DFT results

When HfPSe in No. 71 is calculated with r2SCAN meta-GGA, the reflectance (λ = 450 nm) is 43 %, the reflectance (λ = 550 nm) is 37 %, the reflectance (λ = 633 nm) is 34 % and the reflectance (λ = 650 nm) is 34 %.
When RbLuSe$_{2}$ in No. 166 is calculated with r2SCAN+rVV10, the Se 4p-band center vs. VBM (occupied states) is -1.75 eV.
When ZrFeNiSi$_{2}$ in No. 119 is calculated with HSE06 hybrid DFT, the theoretical E$_{g}$ is 0.00 eV.
We ran r2SCAN meta-GGA on Y$_{4}$SnAsS$_{2}$ in No. 74 and found that its reflectance (λ = 450 nm) is 34 %, its reflectance (λ = 550 nm) is 32 %, its reflectance (λ = 633 nm) is 33 % and its reflectance (λ = 650 nm) is 33 %.
When SrRhPdP$_{2}$ in No. 119 is calculated with r2SCAN meta-GGA, the shear modulus is 35.9 GPa, the modulus of elasticity in tension is 97.7 GPa, the Poisson's coefficient ν is 0.36, the calculated density is 7.00 g/cc, the bulk modulus (K) is 118 GPa and the universal anisotropy index A^U is 5.8.
When YRuP in No. 189 is calculated with r2SCAN meta-GGA, the 4d-projected electron count per Y site in the occupied bands is 2.2, the centroid of the occupied Y 4d PDOS (E$_{F}$ = 0) is -3.26 eV, the 4d-projected electron count per Ru site in the occupied bands is 7.4, the centroid of the occupied Ru 4d PDOS (E$_{F}$ = 0) is -2.39 eV, the 3p-projected electron count per P site in the occupied bands is 3.6 and the centroid of the occupied P 3p PDOS (E$_{F}$ = 0) is -4.26 eV.
When Sc2InSe4 in Cmcm is calculated with r2SCAN meta-GGA, the minimum scandium–selenium bond distance d$_{min}$ is 2.68 Å and the minimum indium–selenium bond distance d$_{min}$ is 2.78 Å.
When AgSn2Se4 in Fd-3m is calculated with r2SCAN+rVV10, the theoretical band gap with SOC is 0.00 eV.
We ran r2SCAN+rVV10 on InAtBr2 in C2/m and found that its m$_{e}$* is 0.33 m_0.
When Ce$_{2}$NpZrN$_{4}$ in No. 10 is calculated with r2SCAN meta-GGA, the unsigned on-site spin magnetic moment (Np, w/ SOC) is 2.50 μ_B.
When Mn$_{3}$GaC in No. 221 is calculated with r2SCAN meta-GGA, the shear modulus is 69.1 GPa, the modulus of elasticity in tension is 173 GPa, the Poisson's coefficient ν is 0.25, the calculated density is 6.50 g/cc, the bulk modulus (K) is 115 GPa and the universal anisotropy index A^U is 0.62.
When PbMn$_{2}$SnO$_{6}$ in No. 146 is calculated with r2SCAN+U, the total spin moment M$_{spin}$ with spin–orbit coupling (SOC) is 8.00 μB per formula unit.